[transition-state theory on r2SCAN+rVV10] non-crystalline SiO₂ carrying 4.1 Si-CH₃ moieties per nm², etch step (*O)3Si(CH3) + H2O(g) → (*O)3Si(OH) + CH4(g) (H2O replacing CH3), surface Si with pre-reaction bonds to O of 1.61, 1.64 and 1.66 Å and to C of 1.84 Å, of which the 1.84 Å one breaks, lateral cell area 1.45 nm² (remark: this method missed its lab check on barriers; may include the release of crowding strain; one patch of a glass that a learned potential made; one site of one small amorphous model): log10 of the rate of crossing the barrier in s⁻¹ (from the gas at 1 Torr, per free site, 25 °C) = -26.9, log10 of the rate of crossing the barrier in s⁻¹ (from the gas at 1 Torr, per free site, 250 °C) = -14.5, log10 of the rate of crossing the barrier in s⁻¹ (from the gas at 1 Torr, per free site, 600 °C) = -7.8, log10 of the rate constant of crossing the barrier in s⁻¹ (from the adsorbed state, 25 °C) = -23.4, log10 of the rate constant of crossing the barrier in s⁻¹ (from the adsorbed state, 250 °C) = -8.6, log10 of the rate constant of crossing the barrier in s⁻¹ (from the adsorbed state, 600 °C) = -0.8
[transition-state theory on HSE06-D3(BJ)//r2SCAN+rVV10 with a CCSD(T) cluster correction] Si(110), with one H on each top Si atom, etch step (*Si)(*SiH)2SiF + H2O(g) → (*SiH)2SiF(OH) + *SiH (H2O breaking the Si-Si back bond), 1.25 nm² cell (remark: r2SCAN+rVV10 missed its lab check on barriers; a higher saddle may lie on the way): log10 of the rate of crossing the barrier in s⁻¹ (from the gas at 1 Torr, per free site, 25 °C) = -18.6, log10 of the rate of crossing the barrier in s⁻¹ (from the gas at 1 Torr, per free site, 250 °C) = -9.6, log10 of the rate of crossing the barrier in s⁻¹ (from the gas at 1 Torr, per free site, 600 °C) = -4.7, log10 of the rate constant of crossing the barrier in s⁻¹ (from the adsorbed state, 25 °C) = -12.6, log10 of the rate constant of crossing the barrier in s⁻¹ (from the adsorbed state, 250 °C) = -2.6